First-principles data

With PBE+D3(BJ), we obtain for AlBN2 (P-6m2) (at 3 GPa) a V/N of 11.1 Å³/atom.

With rev-vdW-DF2, we obtain for ordered Sn₀.₇₅Ge₀.₂₅O (C2/m, No. 12) a lattice parameter a of 5.394 Å, a lattice constant b of 5.382 Å, a lattice parameter c of 18.93 Å, a ρ_calc of 5.956 g/cm3, a mean distance to the closest neighbouring atom of 2.137 Å and a β (conventional cell) of 90.36 °.

Calculations on TiGeO4 (P-4m2) with LDA yield an E_f of -2.57 eV per atom.

With PET-MAD-S 1.6 (machine-learned potential), we obtain for Mo5Ge3 (I4/mcm) (+1.6% biaxial strain in the (001) plane) an energy difference ΔE with respect to the unstrained lattice of 9.686 meV/atom and an average of the two in-plane principal stresses (tension taken as positive) of 6.405 GPa.